Q: What does hybrid DFT (HSE06) give for the (110) facet of Sc-Pd-Ag compound Sc4PdAg3 in P4/mmm (slab thickness = 4.7 Å) (remark: doubtful: it includes the strain energy of another functional's geometry)?
A: The γ_surf is 1.19 J/m2.